Calculated properties

With r2SCAN meta-GGA, we obtain for In3Pd2Ba [Cmcm, No. 63] a magnetic moment per atom of 0.00 μ_B/atom. Calculations on AgCu4Sr [Cmmm, No. 65] with r2SCAN meta-GGA yield a V/N of 16.8 Å^3/atom.